* Fe3Si [Fm-3m], (210) surface: DFT-r2SCAN work function 4.34 eV
* RbY(SeO4)2 [P-3m1]: r2SCAN+rVV10 bulk modulus K 30 GPa
* sulvanite-type copper niobium selenide: r2SCAN+rVV10 dimensionless Fröhlich parameter α (electrons) 0.11, E_b of the large electron polaron 3.7 meV, effective mass of the large electron polaron 1.071 m_e, Fröhlich polaron coupling constant α_h of valence-band holes 0.090, hole Fröhlich polaron binding energy E_pol 2.9 meV, Fröhlich polaron mass for holes 0.760 m_e
* Ti3Ba4O10 [I4/mmm], (0 0 1) face: DFT-r2SCAN ionization potential 3.13 eV
* Cr2Hf2C3 [C2/m]: r2SCAN, at 300 K with vibrations equilibrium volume at 300 K (r2SCAN + phonons) 11.91 Å3/atom
* ZnIn3AsSe4 [P1]: Boltzmann equation in r2SCAN+rVV10 proportion of κ_L due to wave-like phonon tunnelling at 300 K (Boltzmann equation, r2SCAN) 1.42 %, lattice thermal conductivity anisotropy ratio κ_max/κ_min at 300 K (BTE, r2SCAN) 1.20, lowest principal lattice thermal conductivity at 300 K from the phonon Boltzmann equation with r2SCAN force constants 4.35 W m-1 K-1, average phonon linewidth-to-frequency ratio at 300 K from the Boltzmann transport equation with r2SCAN 0.98 %, Tr(κ_L)/3 at 300 K from DFT (r2SCAN) and the Boltzmann transport equation 4.89 W m-1 K-1
* GaCdAg6 [P4/mmm]: DFT-r2SCAN mass density 9.88 g/cm³, decomposition energy (negative if stable) 17 meV/atom, atomisation energy per atom 2.66 eV atom⁻¹, DOS(E_F) 0.29 per eV per atom
* CdCa4Se5 [R3m]: DFT-r2SCAN mass density 3.27 g/cm³, decomposition energy (negative if stable) 263 meV/atom, atomisation energy per atom 3.95 eV atom⁻¹